DFT results

## Y₄In₂O (010) [P2₁/m, no. 11], terminated by half a layer of Y over Y₂In₂O
r2SCAN results
outward relaxation of surface Y atoms relative to the slab center: -0.27 Å

## SrAgTeF (101) [P4/nmm, no. 129], terminated by Sr over AgF
r2SCAN results
outward relaxation of surface Sr atoms relative to the slab center: -0.37 Å